Computed values

Within optB88-vdW//rev-vdW-DF2, SiO(ads) → O(ads) + Si(ads) on NiSi(111) (Ni/Si termination) (remark: the same calculation in rev-vdW-DF2 missed its lab check) is found to have an activation barrier from the adsorbed reactant of 0.98 eV and an energy of the transition state relative to the gas-phase reactant of -1.95 eV.
Within RPBE//rev-vdW-DF2, Pt(CH3)2(CO)2 adsorbed on Si-terminated PtSi(011) (axes b < a < c) (remark: the same calculation in rev-vdW-DF2 missed its lab check) is found to have an adsorption energy (negative if bound) of -0.20 eV and a formation energy (against Pt(s), CH4(g), H2O(g) and H2(g)) of 5.93 eV.